Simulation summary

Formula & Space group & System & Theory & Remark & Result \\
\hline
zinc-blende AlAs & F-43m & Be on Al's site next to O on As's site, charge 0, atom: O with 3 Al at 1.92 Å, part of the defect & PBEsol ΔSCF on r²SCAN geometries & such values missed their lab check; one k-point can split like atoms by about 0.3 eV & O 1s binding energy minus that of oxygen substituting for arsenic in charge state +1 -0.25 eV \\
wurtzite Al0.67Sc0.33N with As on 4.17% of the anion sites & - & stress-free, one quasi-random Al32Sc16N46As2 cell, uniform polarization reversal through the layered hexagonal structure & DFT (LDA) & the same calculation in r2SCAN+rVV10 missed its lab check; real films switch at far lower fields & forward intrinsic coercive field (maximum-slope estimate from the switching path) 25.7 MV/cm; intrinsic coercive field from the maximum slope of the switching path, backward 26.2 MV/cm \\
gas-phase dissociation Fe(dmbd)(CO)3 → Fe(CO)3 + dmbd & - & dmbd: 2,3-dimethylbutadiene & B2GP-PLYP-D3(BJ)//ωB97X-D3(BJ) & not checked against measurements; the double hybrid and the other functionals disagree; spin-contaminated & 0 K bond dissociation energy 3.80 eV \\
amorphous In-Zn oxide (In:Zn = 2:1) & - & O atom (bonded to 3 In and 1 Zn at 2.10 to 2.28 Å), defect-free, quenched sample 5 & LAK on r²SCAN geometries & such values missed their lab check; a learned potential made the glass; the sign means little, as η is near 1 & ¹⁷O NMR quadrupolar coupling parameter C_Q 2.02 MHz \\